GdAsO₃ (Pnma), (001) facet | r²SCAN | γ_surf 0.44 J m⁻²
TaW₂Mo (Pmma), (001) facet | r²SCAN | γ_surf 3.09 J m⁻²
Ta3VO (Cm), (100) surface | r²SCAN | γ_surf 2.32 J m⁻²
CdUO4 (Cmmm), (100) surface | r²SCAN | γ_surf 0.41 J m⁻²
Ra₃Pb₆Te₂Se₇ (P3̄1m), (101̄2) facet | r2SCAN+rVV10 | γ_surf 0.46 J m⁻²
Zr₂WOs₃ (R3̄m), (112̄0) facet | r²SCAN | γ_surf 2.86 J m⁻²
NiRh₂Bi₆ (Pnnm), (102) facet, non-spin-polarized | r²SCAN | γ_surf 0.77 J m⁻²
OsInGa2 (P42/mnm), (001) surface | r2SCAN+rVV10 | γ_surf 1.55 J m⁻²
Zn₂PtO₄ (Cm), (221̄) facet | r²SCAN (remark: may be polar) | γ_surf 1.51 J m⁻²
ordered Sn₀.₀₆₂₅Ge₀.₅₆₂₅Si₀.₃₇₅ (F4̄3m), (111) facet | r²SCAN (remark: may be polar) | γ_surf 1.30 J m⁻²
Ta3Ir4Al2Sb3 (P-43m), (110) surface | r2SCAN+rVV10 | γ_surf 2.44 J m⁻²
CuGaTeS (Cc), (010) facet | r2SCAN+rVV10 | γ_surf 0.53 J m⁻²
Y₃Sb₅O₁₂ (I4̄3m), (111) facet, alternative slab cut | r²SCAN | γ_surf 0.89 J m⁻²
diarsenic pentasulfide (Fdd2), (110) facet | r2SCAN+rVV10 (remark: perhaps lowered by a distortion) | γ_surf 0.29 J m⁻²
TiP-type zirconium monoarsenide, (101̄2) facet | r²SCAN | γ_surf 1.42 J m⁻²
Ti₁₃Se₈S₁₈ (P3̄m1), (0001) facet | r2SCAN+rVV10 | γ_surf 0.19 J m⁻²